{"compound": "an O vacancy holding one H in amorphous In-Hf-Zn oxide (In:Hf:Zn = 3:1:2)", "system": "mean over sites", "method": "HSE06", "remark": "a learned potential made the glass; not checked against measurements", "insertion energy per H into the vacancy from H2 gas, empty charge state 0, filled charge state +1, E_F = CBM (negative means favourable) [eV]": -0.33, "insertion energy per H into the vacancy from H2 gas, empty charge state +2, filled charge state +1, E_F = CBM (negative means favourable) [eV]": -0.45}
{"compound": "polar o-phase ZrO2 (Pca21, No. 29) with Se at an anion-site fraction of 1.56%", "system": "polar–spacer layer exchange pathway, uniform ferroelectric switching in a Zr32O63Se supercell at zero stress", "method": "HSE06 on r²SCAN+rVV10 geometries", "calculated VBM–CBM gap (at the transition state) [eV]": 4.43}
{"compound": "missing O atom near the interface of noncrystalline SiO2 with the β-Ga2O3(-201) surface", "system": "at a depth of 1.3 Å in amorphous SiO2 from interface 2, 2-fold coordinated by Si", "method": "HSE06", "remark": "one site in one model; a metastable level; this method missed its lab check; includes rebonding", "vertical level above valence band of β-Ga2O3 (charge 0 to +1) [eV]": 0.80, "relaxation energy after the vertical transition from charge 0 to +1 [eV]": 2.04, "mass-weighted atomic displacement on charge capture or emission, ΔQ (+1/0) [amu^½ Å]": 17.1}
{"compound": "vacuum-separated ZrO2 (101) slab containing 8 cation planes and constructed from the non-centrosymmetric orthorhombic structure (space group Pca2_1)", "system": "polar axis along c, under +1.5% biaxial strain, clean surfaces", "method": "r²SCAN+rVV10", "remark": "not checked against measurements; it may have no barrier to the lower form; only metastable", "cation sublattice layer spacing L6–L7 (L1 at the positive face of the polarization P) [angstrom]": 1.772}
{"compound": "P42/nmc-phase Hf0.5Zr0.5O2 whose cation sites are 6.25% Ca and whose O sites are 3.12% vacant, the vacancies compensating the dopant", "system": "polar-phase (111) in-plane lattice, ε_∥ = +2%, this phase in its lowest-energy epitaxial orientation, single quasirandom Hf15Zr15Ca2O62 supercell", "method": "LDA", "remark": "the same calculation in r2SCAN+rVV10 missed its lab check; the tetragonal cell is distorted, and is tetragonal only on average", "energy difference from the polar Pca2_1 film, E − E_film(Pca2_1) [meV per formula unit]": -32.0}
{"compound": "a 3-atom Re cluster on hydroxylated α-Al2O3(0001), with 15.3 bridging OH per nm²", "system": "lowest form found, unreacted with the surface", "method": "rev-vdW-DF2", "remark": "the same calculation in r2SCAN+rVV10 missed its lab check; may include a change of the surface itself", "E_detach (one atom to an isolated adatom) [eV]": 4.44}
{"compound": "H⁺ release from aqueous [Hg(C2H3O2)(H2O)3]⁺ to form dissolved [Hg(C2H3O2)(OH)(H2O)2]", "system": "ligand, in any protonation state: acetate", "method": "PBE0-D3(BJ)/SMD//B3LYP-D4 with 12 explicit outer waters", "remark": "the same calculation in ωB97M-V/SMD missed its lab check; the method's mean absolute error on like measurements is 2.2 log units; a structure keeps a stray imaginary mode", "pKa (25 °C)": 0.7}
{"compound": "Mo2N", "space_group": "I41/amd", "system": "iron substitutional on molybdenum (Fe_Mo)", "method": "PBEsol on r²SCAN geometries", "remark": "not checked against measurements; the host's order may not be its lowest; the perfect host can distort, which makes this less sure; may not be converged with the cell's size", "heat of solution of iron (references: bulk Fe and bulk Mo) [eV]": 0.49}
{"compound": "Ru(dmbd)(CO)3 adsorbed on Ru(10-15)", "system": "dmbd: 2,3-dimethylbutadiene", "method": "detailed balance with unit sticking on optB88-vdW//rev-vdW-DF2", "remark": "the same calculation in rev-vdW-DF2 missed its lab check on binding energies", "base-10 logarithm of the desorption rate constant in s⁻¹ at 200 °C": -30.2, "base-10 logarithm of the desorption rate constant in s⁻¹ at 300 °C": -21.5, "base-10 logarithm of the desorption rate constant in s⁻¹ at 400 °C": -15.4}
{"compound": "Hf0.5Zr0.5O2 + 12.5 at.% Cr (cation basis), orthorhombic Pbca, antipolar, with 3.12% of O sites empty to balance the dopant charge", "system": "zero external stress, random alloy modelled by one Hf14Zr14Cr4O62 SQS", "method": "r²SCAN+rVV10", "mean net Bader charge of Cr [e]": 1.87, "mean net Bader charge of Hf [e]": 2.72, "mean net Bader charge of Zr [e]": 2.68, "mean net Bader charge of O [e]": -1.34}
{"compound": "GaP", "system": "arsenic substitutional on gallium (As_Ga), net magnetization 0 μB (q = +2), 1 μB (q = +1)", "method": "HISS", "remark": "the same atoms are lower as another defect; such values missed their lab check", "PL FWHM (0 K, electron capture, initial charge +2) [eV]": 0.22, "luminescence band width at 0 K for capture of a hole by the defect with charge +1 [eV]": 0.21}
{"compound": "Aurivillius-phase SrBi2Ta2O9", "space_group": "Cmc21", "system": "cobalt interstitial (Co_i)", "method": "r2SCAN", "d_min(Co–O), q = +5 [angstrom]": 1.74, "d_min(Co–O), q = +4 [angstrom]": 1.82, "d_min(Co–O), q = +3 [angstrom]": 1.80, "d_min(Co–O), q = +1 [angstrom]": 1.90, "d_min(Co–O), q = -1 [angstrom]": 1.94}
{"compound": "COOH adsorbed on Rh(211) precovered with 5.6 CO per nm²", "system": "1.07 nm² cell", "method": "RPBE//rev-vdW-DF2", "remark": "the same calculation in rev-vdW-DF2 missed its lab check on clean surfaces", "E_form (ref. H2O(g), CH4(g), H2(g)) [eV]": 2.26, "E_ads − E_ads(clean surface), positive if weaker [eV]": 0.57}
{"compound": "quartz (SiO2)", "space_group": "P3221", "system": "magnesium substitutional on silicon complexed with a lithium interstitial (Mg_Si–Li_i), net magnetization 2 μB (q = +1), 1 μB (q = 0)", "method": "r2SCAN", "remark": "the spin is unsure; this method missed its lab check", "ε(0/+1) − E_v [eV]": 0.32, "donor ionization energy (0/+1) [eV]": 6.28}
{"compound": "bare Mo(110)", "system": "band of the Mo-C stretch of CH3 bonded to Mo and Si (mixed with the skeletal bend at Si bonded to three C and three Mo; symmetric Mo-Si stretch of Si bonded to three C and three Mo; one mode per cell) at the reacting site before the step Cl* + SiMe3* → SiMe3Cl (earlier: SiMe3Cl dissociates at its bond to Cl), 1.1 nm² cell", "method": "rev-vdW-DF2", "remark": "not checked against measurements", "infrared band strength per cell for out-of-plane polarisation [km/mol]": 5.0}
{"compound": "Ti substituting for Al at the Σ5 (210)[001] symmetric tilt grain boundary in CsCl-type RuAl", "system": "most stable site, one solute atom per 1.19 nm²", "method": "r2SCAN", "minimum Ti-Ru distance from the solute [angstrom]": 2.57, "minimum Ti-Al distance from the solute [angstrom]": 2.83, "net atomic charge of the Ti solute (Bader) [e]": 1.49, "V_Voronoi of the Ti solute [Å³]": 14.6}
{"compound": "the reaction CHCHCHCHC* → CHCHC* + C2H2* on Si-terminated HfSi(210) (axes b < c < a)", "method": "optB88-vdW//rev-vdW-DF2", "remark": "the same calculation in rev-vdW-DF2 missed its lab check; a much lower path may exist", "E_a from the adsorbed reactant [eV]": 1.67}
{"compound": "the reaction AlH(CH3)I* → AlHI* + CH3* on Al/Cu-terminated η2-CuAl(001) (axes b < c < a)", "method": "r²SCAN+rVV10//rev-vdW-DF2", "remark": "this method puts whole depositions too far uphill", "ΔE of reaction with adsorbates at infinite separation [eV]": 0.17}
{"compound": "NH4⁺-assisted Si–Ge cleavage by aqueous HF2⁻ in the Si(GeH3)3-GeH3 model of SiGe", "system": "reactants plus 3 explicit H2O, preformed etchant complex conc. 1 M, direct non-adduct route", "method": "LC-ωPBE-D3(BJ)/SMD//B3LYP-D4", "remark": "this method missed its lab check", "Gibbs free energy of the reactant complex relative to the separated reactants at 25 °C [kJ mol⁻¹]": 22.0, "G(TS1) − G(separated reactants) at 25 °C (forming Si–F and breaking Si–Ge with H transfer) [kJ mol⁻¹]": 130.9, "ΔG(separated reactants → intermediate) at 25 °C, with the bond cleaved and a new substituent on the central atom [kJ mol⁻¹]": 120.2, "ΔG‡(TS2, H transfer) measured from the separated reactants at 25 °C [kJ mol⁻¹]": 121.5, "product-complex free energy at 25 °C, referenced to the free reactants [kJ mol⁻¹]": 6.2}
{"compound": "HfO2 on SiO2 (both amorphous)", "system": "Hf atom (bonded to 7 O at 2.01 to 2.37 Å; 4.6 Å from the defect's centre; 0.3 Å into the amorphous HfO2 from the interface) at interstitial H (charge +1; 1.3 Å into the amorphous HfO2 from the interface) in a stack", "method": "HSE06 ΔSCF", "remark": "atoms' shifts narrowly missed their lab check; one small model of the interface; includes a wider rearrangement of the stack; the frozen core made Hf's shifts 21% too large in test molecules", "Hf 4f core-level shift relative to the same atom in the defect-free structure [eV]": 0.31}
{"compound": "model 2 of the SiO2/Si3N4 interface", "system": "N atom (bonded to 3 Si at 1.73 to 1.77 Å; 3.2 Å from the defect's centre; 5.2 Å into the amorphous Si3N4 from the other interface) at a Si dangling bond (backed by three N) (charge -1; 5.4 Å into the amorphous Si3N4 from the interface) in a stack", "method": "HSE06", "remark": "one small model of the interface; the defect has rebonded away from its first site", "IAO partial charge on N in the ground state [e]": -1.11}
{"compound": "aqueous [Rh(NH3)(H2O)5]³⁺", "system": "octahedral, singlet", "method": "ωB97M-V/SMD//B3LYP-D4 with 12 explicit outer waters", "Σq_IAO(outer H2O) [e]": 0.89}
{"compound": "2H-MoSe2 (P63/mmc) with Te on 2.08% of the Se sites (6.7×10²⁰ cm⁻³)", "system": "bulk layered crystal, periodic array of neutral dopants, at the undoped r2SCAN+rVV10 lattice, no spin-orbit coupling", "method": "r²SCAN on r²SCAN+rVV10 geometries", "remark": "not checked against measurements", "conduction electron group velocity as a fraction of the undoped band's at the filling level for one electron per dopant atom, corrected for folding by the dopant superlattice": 1.02, "unfolded conduction-band spectral weight at the Fermi level expected for one electron per dopant [%]": 99, "Te character of the CB (at E_F for 1 e⁻ per dopant) [%]": 1.0, "wavefunction weight of the undoped conduction band on the replaced atom, at the nominal Fermi level for one electron per impurity atom [%]": 0.5}
{"compound": "In-Ga-O in the amorphous phase (In:Ga at. ratio 1:5)", "system": "Ga atom (neighbours O at 1.82, 1.82, 1.87 and 1.87 Å; nearest metal Ga at 2.88 Å; 3.35 Å from the defect) at interstitial H (charge +1; as a hydroxyl; nearest metals Ga at 2.5 Å, Ga at 2.6 Å, In at 2.7 Å, Ga at 3.2 Å and Ga at 3.4 Å)", "method": "LAK ΔSCF on r²SCAN geometries", "remark": "not checked against measurements; a learned potential made the glass; includes a lasting rearrangement of the glass; without the cell's charged background, about 0.2 eV higher per unit of positive charge", "XPS chemical shift ΔE_b of the Ga 2p level relative to its mean in the defect-free film [eV]": 0.21}